Calculated properties

| Formula | Space group | Case | Method | Remark | Result |
|---|---|---|---|---|---|
| MgTiN2 | I41/amd | constrained to the MgTaN2 lattice | DFT-PBEsol | - | frequency of the lowest Γ-point optical mode (negative values denote imaginary frequencies) -206.6 cm⁻¹ |
| ScPt2Ga4 | R-3m | - | r²SCAN+SOC | - | DOS near EF (about ±0.2 eV) 0.199 states/eV per atom |
| Hf3Ti2In | Cmmm | - | PET-MAD-S 1.6 (machine-learned potential) | - | bulk elastic modulus 99 GPa |
| MgHg5Se4Te2 | P31m | - | optB88-vdW | doubtful: it includes the strain energy of another functional's geometry | formation enthalpy -0.4 eV atom⁻¹ |
| Sc2Te | I4/mmm | under biaxial strain of +3% in the (001) plane | DFT-PBEsol | - | DOS near EF (about ±0.2 eV) 1.077 states/eV per atom; strain energy Es 14.75 meV per atom; mean in-plane stress (negative in compression) 3.306 GPa |
| ZrAgPdAu | Pmmm | constrained to the ZrRhPdAu lattice | DFT-HSE06 | - | calculated band gap Eg 0.0 eV |
| C5Si3 | Pm | - | DFT-PBEsol | without LO-TO splitting | top zone-centre optical mode 979 cm⁻¹ |
| LaCo2Ga2B | P4/mmm | - | DFT-PBEsol | - | frequency of the lowest Γ-point optical mode (negative values denote imaginary frequencies) 113.7 cm⁻¹ |